Computed values

We ran r2SCAN+rVV10 on a surface Mo atom (bonded to 10 Mo, and to C of the adsorbate; level with the adsorbate-free surface's top heavy atom; one of 2 alike) beside intact adsorbed RuCp2 on bare Mo(110) (coverage 0.89 per nm²) (remark: partly dissociated, with a bond stretched by over 18%) and found that its Mo-Mo bond length (min) is 2.67 angstrom, its largest bond length d(Mo–Mo) is 3.14 angstrom and its r(Mo_surf–C_ads) is 2.66 angstrom.